Simulation summary

Formula, Symmetry, System, Method, Remark, Result
IrO2, P42/mnm, -, vdW-DF-C09, -, electronic density of states near the Fermi level (within about 0.4 eV) 0.466 states/eV per atom
rhombohedral BiRuO3, No. 161, "substitutional tin impurity at the bismuth site, substitution level 1/6", AM05, doubtful: it includes the strain energy of another functional's geometry, ΔE_sub -0.4 eV
Cu4InGa3O8, P-3m1, -, PBE+D3(BJ), doubtful: it includes the strain energy of another functional's geometry, formation energy -1.2 eV per atom
cubic Li2IrGa (110) surface, No. 216, 10.5-Å-thick slab, GGA-PBEsol, -, work function Φ 3.9 eV
BiSbS3, C2/m, "sheet, 2 layers", PBE+D3(BJ), -, cleaving energy 0.4 J/m^2
Mo2GeSi3, Amm2, "(010) surface, 9.1 Å film", GGA-PBE, doubtful: it includes the strain energy of another functional's geometry, E_surf 2.0 J/m^2
triclinic Mg4SiGe3N8, No. 1, -, GGA-PBE, -, conduction-band effective mass 0.27 mₑ
Mg8ZnCdO10, P2/m, -, GGA-PBE, -, conduction-band effective mass 0.38 mₑ
Ru, -, "(0001) film, about 8 Å thick, with Ir for the outermost Ru", GGA-PBEsol, -, work function Φ 5.6 eV
orthorhombic LaSn4, No. 63, -, GGA-PBE, -, electronic density of states near the Fermi level (within about 0.4 eV) 0.544 states/eV per atom
hexagonal NbReSi (10-10) surface, No. 189, 11.9-Å-thick slab, AM05, doubtful: it includes the strain energy of another functional's geometry, E_surf 3.0 J/m^2
rhombohedral Bi2Te3, No. 166, "nanosheet, 1-layer-thick film", PBE+D3, -, conduction-band effective mass 0.09 mₑ